- CoPtPdNi(100) slab (space group I-4m2), slab thickness = 3.8 Å: vdW-DF-cx total magnetic moment per atom 0.85 μB per atom
- Fe6Co(0001) slab (space group R-3m), slab thickness = 5.7 Å: DFT-HSE06 total magnetic moment per atom 2.76 μB per atom
- MnPdPtO6 (space group P312): DFT-HSE06 total magnetic moment per atom 0.33 μB per atom
- Ti3CrN4 (space group Cmmm): DFT-HSE06 (remark: doubtful) total magnetic moment per atom 0.19 μB per atom